Crystal, System, Functional, Remark, Result
amorphous Al2O3 with 7.2×10¹⁴ OH/cm², "reaction O-[C4H12NSi]* + Hf(NMe2)4 → O-Hf(NMe2)3* + [C4H12NSi]NMe2 (Hf(NMe2)4 = tetrakis(dimethylamido)hafnium) at a full inhibitor layer of bis(dimethylamino)dimethylsilane (bound by SiMe2(NMe2)2 + H* → SiC4H12N* + C2H7N; 1.8 per nm²), 1.11 nm² supercell, gas pressure 10 Pa", transition-state theory on HSE06-D3(BJ)//r2SCAN+rVV10, "not checked against measurements; from a constrained structure, not a true saddle; one patch of a glass that a learned potential made; the slab has a lower form; with estimated vibrations", "log10 of the net turnover frequency in s⁻¹ at 150 °C, neglecting competing reactions -26.9; log10 of the net turnover frequency in s⁻¹ at 250 °C, neglecting competing reactions -23.1; log10 of the net turnover frequency in s⁻¹ at 350 °C, neglecting competing reactions -20.5"
a-Si3N4 with an areal density of 4.3 per nm² for NH2 and 4.3 per nm² for NH, "reaction NH2* + pyrrole → NC4H4* + NH3, 1.16 nm² supercell, gas pressure 10 Pa", transition-state theory on ωB97M-V//r2SCAN+rVV10, r2SCAN+rVV10 missed its lab check on sticking probabilities; its edge-sharing tetrahedra may be unusually reactive; one patch of a glass that a learned potential made; the slab has a lower form; with estimated vibrations, "log10 of the net turnover frequency in s⁻¹ at 150 °C, neglecting competing reactions -11.2; log10 of the net turnover frequency in s⁻¹ at 250 °C, neglecting competing reactions -9.1; log10 of the net turnover frequency in s⁻¹ at 350 °C, neglecting competing reactions -7.7; log10 of the net turnover frequency in s⁻¹ at 450 °C, neglecting competing reactions -6.7"
amorphous SiO2 with 4.1 OH per nm², "reaction O-[C6H15Si]* + MoO2Cl2 → O-MoOCl2(O[C6H15Si])* at a full inhibitor layer of butyl(dimethylamino)dimethylsilane (bound by SiMe2(nBu)(NMe2) + H* → SiC6H15* + C2H7N; 2.1 per nm²), 1.45 nm² cell, gas at 10 Pa", transition-state theory on HSE06-D3(BJ)//r2SCAN+rVV10, "not checked against measurements; one patch of a glass that a learned potential made; the product can fall back, so it assumes a further step that takes 1 s; the slab has a lower form; with estimated vibrations", "log10 of the net turnover frequency in s⁻¹ at 250 °C, neglecting competing reactions -13.8; log10 of the net turnover frequency in s⁻¹ at 400 °C, neglecting competing reactions -10.8; log10 of the net turnover frequency in s⁻¹ at 550 °C, neglecting competing reactions -10.1"
bare Ru(0001), "reaction Ru(tmm)(CO)3 → C7H5O3Ru* + H* (by C-H scission; Ru(tmm)(CO)3 = tricarbonyl(trimethylenemethane)ruthenium) at a full inhibitor layer of 1,2,4-triazole (bound by triazole → C2H3N3*; 3.8 per nm²), 1.57 nm² cell, gas at 10 Pa", transition-state theory on rev-vdW-DF2//r2SCAN+rVV10, not checked against measurements; assumes that the H is carried off; with estimated vibrations, "log10 of the net turnover frequency in s⁻¹ at 150 °C, neglecting competing reactions -8.7; log10 of the net turnover frequency in s⁻¹ at 250 °C, neglecting competing reactions -7.3; log10 of the net turnover frequency in s⁻¹ at 350 °C, neglecting competing reactions -6.3"